Simulation summary

At the DFT (PBEsol) level, a neutral Pd vacancy (site 2 of 4) in Pd5Bi2 (P-1) (28-atom cell) shows a density of states within about 0.4 eV of the Fermi level of 0.498 states/eV per atom.
According to DFT (PBEsol), the neutral V(Si) defect (3-fold site) in Cu₄La₂CaSi₄ (Immm) (33-site supercell) has a density of states within about 0.4 eV of the Fermi level of 0.483 states/eV per atom.
According to r2SCAN meta-GGA, the neutral Vac(Ti) defect in V₁₁Ti₂ (R3̄m) (52-site supercell) has a density of states within about 0.4 eV of the Fermi level of 1.271 states/eV per atom.
At the r2SCAN meta-GGA level, AlCo₂Sc (Pm3̄m) shows a density of states within about 0.4 eV of the Fermi level of 0.474 states/eV per atom, a Poisson's ratio (Hill average) of 0.254, a longitudinal speed of sound in a polycrystal of 6.821 km/s, a transverse speed of sound in a polycrystal of 3.919 km/s and an elastic Debye temperature of 550.6 K.
According to r2SCAN meta-GGA, TaN (P6₃/mmc) has a density of states within about 0.4 eV of the Fermi level of 0.159 states/eV per atom.
According to r2SCAN meta-GGA, the neutral Ni(Pt) defect in Ni₃Pd₃PtFe (P4̄m2) (32-site supercell) has a density of states within about 0.4 eV of the Fermi level of 0.929 states/eV per atom, a spin polarisation near the Fermi level of -67.55 %, a net spin moment of the cell of 28.73 μB and a largest spin moment on one atom of 3.460 μB.
According to rMS-RPBEl, Al₃TaLaSr₃O₁₂ (Amm2) has a density of states within about 0.4 eV of the Fermi level of 0.416 states/eV per atom.
According to AM05, the Co(Sc) defect in rock-salt ScSe (on 1 of 16 sublattice sites) has a density of states within about 0.4 eV of the Fermi level of 0.560 states/eV per atom.
At the N12 level, In₂NiPd (Fm3̄m) shows a density of states within about 0.4 eV of the Fermi level of 0.427 states/eV per atom.
According to HSE06 hybrid DFT, Cu3SnSb (P21/m) has a density of states within about 0.4 eV of the Fermi level of 0.306 states/eV per atom.
At the DFT (PBEsol) level, the Al(Ga) defect (next to 11 Co and 1 Ga) in Ga₃Co₁₃ (Amm2) (on 1 of 6 sublattice sites) shows a density of states within about 0.4 eV of the Fermi level of 1.165 states/eV per atom, a spin polarisation near the Fermi level of -53.24 %, a net spin moment of the cell of 34.58 μB and a largest spin moment on one atom of 1.679 μB.
According to r²SCAN+SOC, the neutral V(In) defect (next to 8 Hf and 4 In) in In₃Hf₅ (Cmmm) (32-site supercell) has a density of states within about 0.4 eV of the Fermi level of 0.778 states/eV per atom.
At the DFT-LDA level, the Ag(Cu) defect in In₂CuPd₅ (Pbam) (on 1 of 4 sublattice sites) shows a density of states within about 0.4 eV of the Fermi level of 0.423 states/eV per atom.
At the HISS level, the Ag(Bi) defect in BiNi₂ZrSc₄ (Fmmm) (on 1 of 4 sublattice sites) shows a density of states within about 0.4 eV of the Fermi level of 0.597 states/eV per atom.
According to SG4, the neutral V(Ir) defect (site 2 of 2) in Ir₆WNb (P6̄m2) (24-site supercell) has a density of states within about 0.4 eV of the Fermi level of 0.488 states/eV per atom.
According to optB88-vdW, Sn₂Pt₃ (Cmcm) has a density of states within about 0.4 eV of the Fermi level of 0.384 states/eV per atom.
At the DFT (PBEsol) level, the Hf(Mo) defect in C11b MoGe₂ (on 1 of 16 sublattice sites) shows a density of states within about 0.4 eV of the Fermi level of 0.300 states/eV per atom.
According to SOGGA, NpAsSe (P4/nmm) has a density of states within about 0.4 eV of the Fermi level of 1.916 states/eV per atom, a spin polarisation near the Fermi level of 88.75 % and a largest spin moment on one atom of 3.549 μB.
According to DFT-LDA, Si substituting for Ga in CaAg3Ga2 (P6/mmm) (1 in 12) has a density of states within about 0.4 eV of the Fermi level of 0.404 states/eV per atom.
According to DFT-LDA, As₃Se₂ (C2/m) has a density of states within about 0.4 eV of the Fermi level of 0.411 states/eV per atom.
At the DFT (PBEsol) level, Cu₂RhIr₃Sc₆ (Cm) shows a density of states within about 0.4 eV of the Fermi level of 0.541 states/eV per atom and an energy of mixing from Sc3Ir2Cu and Sc3Rh2Cu in the Cmmm structure of -2.644 meV/atom.
According to DFT (PBEsol), HgCd₃SrBa (R3m) has a density of states within about 0.4 eV of the Fermi level of 0.666 states/eV per atom and an energy of mixing from BaSrHg4 and BaSrCd4 in the F-43m structure of -9.657 meV/atom.
At the vdW-DF3-opt2 level, VPd9Zn2 (P4/mmm) shows a density of states within about 0.4 eV of the Fermi level of 0.897 states/eV per atom.
According to HSE06 hybrid DFT, the neutral Oᵢ defect in Al₈ZnNi₆ (R3̄) (60-site supercell) (remark: doubtful) has a density of states within about 0.4 eV of the Fermi level of 0.256 states/eV per atom.
At the optPBE-vdW level, Lu substituting for Nb in Nb (Im-3m) (1 in 32) shows a density of states within about 0.4 eV of the Fermi level of 1.424 states/eV per atom.
According to HSE03, the neutral V(Pd) defect (site 1 of 4) in BiAl₂Pd₉ (P4/mmm) (48-site supercell) has a density of states within about 0.4 eV of the Fermi level of 0.446 states/eV per atom.
According to HISS, Bi substituting for Pd in Pd2B (Pnnm) (1 in 16) has a density of states within about 0.4 eV of the Fermi level of 0.193 states/eV per atom.
According to HSE06 hybrid DFT, Fe₃LaBa₂O₉ (P3̄m1) has a density of states within about 0.4 eV of the Fermi level of 0.086 states/eV per atom, a spin polarisation near the Fermi level of 99.98 % and a largest spin moment on one atom of 3.909 μB.
According to AM05, the Sr(Ca) defect in MnCrCaP₂ (I4̄m2) (on 1 of 5 sublattice sites) has a density of states within about 0.4 eV of the Fermi level of 0.736 states/eV per atom, a spin polarisation near the Fermi level of -6.48 %, a net spin moment of the cell of 13.97 μB and a largest spin moment on one atom of 1.481 μB.
According to DFT (PBEsol), the In(Mg) defect in SnPdMgLi (F4̄3m) (doped with 25% indium) has a density of states within about 0.4 eV of the Fermi level of 0.239 states/eV per atom.
At the r²SCAN+D3(BJ) level, the neutral Cᵢ defect in In₂Hf (P4/mmm) (24-site supercell) shows a density of states within about 0.4 eV of the Fermi level of 0.553 states/eV per atom.
At the v2-sregTM level, the neutral V(Zn) defect in ZnAg₂AsS₄ (I4̄) (32-site supercell) shows a density of states within about 0.4 eV of the Fermi level of 0.286 states/eV per atom.